An O atom (bonded to 3 In at 2.11 to 2.14 Å) in In2O3 (amorphous) (sample 2, generated by quenching, no defect introduced) was studied in r2SCAN meta-GGA (remark: such values missed their lab check; a learned potential made the glass), where its ¹⁷O QCC (C_Q) equals 5.02 MHz and its asymmetry parameter η of the electric field gradient tensor equals 0.24.
Within r2SCAN meta-GGA, an O atom (bonded to 1 In, 1 Ga and 1 Zn; 2.50 Å from the defect) at an O vacancy holding two H (charge +2; as one H on metal and a hydroxyl; the missing O was bonded to 1 In, 1 Ga and 1 Zn; nearest metals Zn at 1.9 Å, Ga at 2.0 Å, In at 2.5 Å, Ga at 2.7 Å and Ga at 3.1 Å) in InGaZnO4 (amorphous) (remark: such values missed their lab check; a learned potential made the glass) is found to have a ¹⁷O QCC (C_Q) of 5.25 MHz and an asymmetry parameter η of the electric field gradient tensor of 0.24.
Within LAK on r2SCAN geometries, an O atom (bonded to 3 In and 1 Zn; 3.23 Å from the defect) at interstitial H (charge -1; as H on metal; nearest metals Zn at 1.7 Å, In at 1.9 Å, In at 2.9 Å, Zn at 3.1 Å and In at 3.5 Å) in amorphous InGaZnO_x (In/Ga/Zn molar ratio 5/1/3) (remark: such values missed their lab check; a learned potential made the glass; usually not the lowest form at this charge; includes a lasting rearrangement of the glass) is found to have a ¹⁷O QCC (C_Q) of 1.25 MHz.
Within HSE06 on r2SCAN geometries, an O atom (neighbours In at 2.10 Å (which has 5 O), In at 2.18 Å (5 O), In at 2.18 Å (5 O), In at 2.52 Å (6 O); 2.43 Å from the defect) at an O vacancy holding two H (charge 0; as two H on metals; the missing O was bonded to 3 In; nearest metals In at 1.9 Å, In at 2.2 Å, In at 2.3 Å, Zn at 2.9 Å and Zn at 3.2 Å) in amorphous InGaZnO_x (In/Ga/Zn molar ratio 4/2/3) (remark: such values missed their lab check; a learned potential made the glass) is found to have a ¹⁷O QCC (C_Q) of 2.37 MHz and an asymmetry parameter η of the electric field gradient tensor of 0.68.
Within r2SCAN meta-GGA, an O atom (bonded to 3 In and 1 Zn; 2.98 Å from the defect) at an O vacancy holding one H (charge +1; as H on metal; the missing O was bonded to 1 In and 3 Zn; nearest metals Zn at 1.9 Å, Zn at 2.0 Å, In at 2.4 Å, Zn at 2.8 Å and Zn at 3.1 Å) in amorphous indium-zinc oxide (1:5 In:Zn) (remark: such values missed their lab check; a learned potential made the glass) is found to have a ¹⁷O QCC (C_Q) of 3.07 MHz and an asymmetry parameter η of the electric field gradient tensor of 0.75.
An O atom (neighbours Ga at 1.85 Å (which has 4 O), In at 2.08 Å (5 O), In at 2.19 Å (4 O); 3.57 Å from the defect) at an O vacancy (charge 0; the missing O was bonded to 1 In, 1 Ga and 2 Zn; nearest metals Zn at 1.6 Å, In at 1.9 Å, Zn at 2.3 Å, Ga at 2.5 Å and Zn at 3.2 Å) in amorphous InGaZnO_x (In/Ga/Zn molar ratio 1/1/2) was studied in HSE06 on r2SCAN geometries (remark: such values missed their lab check; a learned potential made the glass; it may ionize in a larger cell; includes a lasting rearrangement of the glass), where its ¹⁷O QCC (C_Q) equals 4.65 MHz and its asymmetry parameter η of the electric field gradient tensor equals 0.57.
An O atom (bonded to 2 Ga and 2 Zn; 2.97 Å from the defect) at an O vacancy holding one H (charge +1; as H on metal; the missing O was bonded to 1 In, 1 Ga and 2 Zn; nearest metals Ga at 1.8 Å, Zn at 1.9 Å, In at 2.4 Å, Zn at 2.6 Å and Ga at 3.6 Å) in amorphous In-Ga-Zn oxide (In:Ga:Zn = 1:3:2) was studied in HSE06 on r2SCAN geometries (remark: such values missed their lab check; a learned potential made the glass), where its ¹⁷O QCC (C_Q) equals -2.73 MHz.
Within HSE06 on r2SCAN geometries, an O atom (bonded to 3 Ga; 2.92 Å from the defect) (the higher in coupling of 2 such) at an O vacancy holding two H (charge +2; as one H on metal and a hydroxyl; the missing O was bonded to 1 In and 2 Ga; nearest metals Ga at 1.8 Å, In at 2.1 Å, Ga at 2.2 Å, In at 3.3 Å and Ga at 3.6 Å) in amorphous indium-gallium oxide (1:2 In:Ga) (remark: such values missed their lab check; a learned potential made the glass; the structure isn't a minimum in HSE06) is found to have a ¹⁷O QCC (C_Q) of 6.67 MHz.
An O atom (bonded to 2 In and 2 Zn at 1.95 to 2.30 Å) in amorphous InGaZnO_x (In/Ga/Zn molar ratio 2/1/1) (sample 4, generated by quenching, no defect introduced) was studied in HSE06 on r2SCAN geometries (remark: such values missed their lab check; a learned potential made the glass), where its ¹⁷O QCC (C_Q) equals 2.45 MHz.
An O atom (bonded to 3 Ga; 3.27 Å from the defect) (the lower in coupling of 2 such) at interstitial H (charge +1; as a hydroxyl; nearest metals Ga at 2.4 Å, Ga at 2.5 Å, Ga at 2.6 Å, Ga at 2.7 Å and Ga at 3.2 Å) in Ga2O3 (amorphous) was studied in r2SCAN meta-GGA (remark: such values missed their lab check; a learned potential made the glass), where its ¹⁷O QCC (C_Q) equals -2.66 MHz and its asymmetry parameter η of the electric field gradient tensor equals 0.48.
Within r2SCAN meta-GGA, an O atom (of a hydroxyl; neighbours In at 2.14 Å (which has 6 O), In at 2.17 Å (6 O); H at 0.968 Å; 0.97 Å from the defect) at interstitial H (charge -1; as a hydroxyl; nearest metals In at 2.7 Å, In at 2.8 Å, In at 2.9 Å, Ga at 2.9 Å and Zn at 3.1 Å) in amorphous InGaZnO_x (In/Ga/Zn molar ratio 3/1/1) (remark: such values missed their lab check; a learned potential made the glass; it may ionize in a larger cell; metals trap two of the electrons, and in HSE06 such forms are almost never as stable as charge +1; includes a lasting rearrangement of the glass) is found to have a ¹⁷O QCC (C_Q) of -6.93 MHz and an asymmetry parameter η of the electric field gradient tensor of 0.79.
Within r2SCAN meta-GGA, an O atom (bonded to 1 In and 2 Ga; 3.28 Å from the defect) at an O vacancy (charge 0; the missing O was bonded to 2 In and 1 Ga; nearest metals In at 1.5 Å, In at 1.8 Å, Ga at 1.9 Å, Ga at 3.5 Å and In at 3.6 Å) in amorphous In-Ga oxide (In:Ga = 2:1) (remark: such values missed their lab check; a learned potential made the glass) is found to have a ¹⁷O QCC (C_Q) of 5.51 MHz and an asymmetry parameter η of the electric field gradient tensor of 0.06.